Simulation summary

We ran GGA-PBEsol on orthorhombic Na$_{2}$BrCl (Cmmm) and found that its ω$_{max}$(Γ) of the simulation cell is 205.6 cm-1.
We ran HSE06+D3(BJ) on Ba2TeBr2 (R-3m) and found that its ω$_{max}$(Γ) of the simulation cell is 132.2 cm-1.
We ran HSE on monoclinic BaCaS$_{4}$ (P2/c) and found that its ω$_{max}$(Γ) of the simulation cell is 494.2 cm-1.
When orthorhombic titanium orthosilicate (TiSiO$_{4}$) (Cmmm) is calculated with GGA-PBEsol, the ω$_{max}$(Γ) of the simulation cell is 848.9 cm-1.
When orthorhombic NaLi$_{2}$Zr$_{3}$Rh$_{3}$Sn$_{3}$ (Imm2) is calculated with r²SCAN, the ω$_{max}$(Γ) of the simulation cell is 391.3 cm-1 and the mixing enthalpy with respect to F$\bar{4}$3m LiZrRhSn and F$\bar{4}$3m NaZrRhSn is 4.978 meV atom⁻¹.
When Y2O3 (R-3c) is calculated with r²SCAN, the ω$_{max}$(Γ) of the simulation cell is 585.6 cm-1.
We ran r²SCAN on monoclinic Ag$_{2}$GaBTe$_{2}$Se$_{2}$ (C2) and found that its ω$_{max}$(Γ) of the simulation cell is 523.8 cm-1 and its mixing enthalpy with respect to I$\bar{4}$ Ag$_{2}$GaBSe$_{4}$ and I$\bar{4}$ Ag$_{2}$GaBTe$_{4}$ is 11.25 meV atom⁻¹.
We ran PET-OMAD-S (machine-learned potential) on monoclinic Ba$_{2}$Sr$_{3}$Pt (C2/m) and found that its ω$_{max}$(Γ) of the simulation cell is 146.6 cm-1.
When cubic YOH (F$\bar{4}$3m) is calculated with r2SCAN+D3(BJ), the ω$_{max}$(Γ) of the simulation cell is 1103 cm-1.
We ran PET-OMat-S (machine-learned potential) on Al2In2PAs3 (C2/m) and found that its ω$_{max}$(Γ) of the simulation cell is 240.9 cm-1 and its mixing enthalpy with respect to C2/m In$_{4}$PAs$_{3}$ and C2/m Al$_{4}$PAs$_{3}$ is 23.99 meV atom⁻¹.
When K4Pd2S3O3 (Cm) is calculated with HSE, the ω$_{max}$(Γ) of the simulation cell is 462.3 cm-1 and the mixing enthalpy with respect to C2/m K$_{2}$PdO$_{3}$ and C2/m K$_{2}$PdS$_{3}$ is 90.46 meV atom⁻¹.
When tetragonal gallium bismuthide (GaBi) (P4/nmm) is calculated with GGA-PBEsol, the ω$_{max}$(Γ) of the simulation cell is 147.9 cm-1.
When monoclinic Sr$_{3}$CaSn$_{2}$O$_{8}$ (Pm) is calculated with r2SCAN+D3(BJ)-ATM, the ω$_{max}$(Γ) of the simulation cell is 610.6 cm-1 and the mixing enthalpy with respect to Pbam Ca$_{2}$SnO$_{4}$ and Pbam Sr$_{2}$SnO$_{4}$ is 6.983 meV atom⁻¹.
When monoclinic HfZr$_{3}$S$_{2}$Se$_{4}$Te$_{2}$ (Cm) is calculated with r2SCAN+D3(BJ), the ω$_{max}$(Γ) of the simulation cell is 299.3 cm-1 and the mixing enthalpy with respect to Pm Zr$_{2}$SSe$_{2}$Te and Pm Hf$_{2}$SSe$_{2}$Te is 1.190 meV atom⁻¹.
When monoclinic Cs$_{5}$RbCl$_{2}$Br$_{4}$ (C2/m) is calculated with r²SCAN, the ω$_{max}$(Γ) of the simulation cell is 118.2 cm-1 and the mixing enthalpy with respect to Immm Cs$_{3}$ClBr$_{2}$ and Immm Rb$_{3}$ClBr$_{2}$ is 3.584 meV atom⁻¹.
We ran PET-MAD-S 1.6+D3(BJ) (machine-learned potential) on Sr2SBr2 (C2/m) and found that its ω$_{max}$(Γ) of the simulation cell is 240.0 cm-1.